First-principles data

At the GGA-PBE level, Cr2N in Pnnm (no spin) shows a formation energy per atom of -0.38 eV/atom. Experiment gives Cr2N (hcp) a formation enthalpy of -26.3 kcal/mol (298 K).

According to r2SCAN+rVV10, LuS₈TlZr₃ in P3̄m1 has a formation energy per atom of -1.73 eV/atom.

According to GGA-PBE, Tm3Rh2In4 in P-6 has a formation energy per atom of -0.67 eV/atom.

At the r2SCAN meta-GGA level, BaGdAuSe3 in Cmcm shows a formation energy per atom of -1.74 eV/atom.